[GGA-PBEsol] YTlSSe (P6_3mc): mean atomic volume = 26.4 Å^3/atom
[GGA-PBEsol] FeNiB2 (P21/m): mean atomic volume = 7.7 Å^3/atom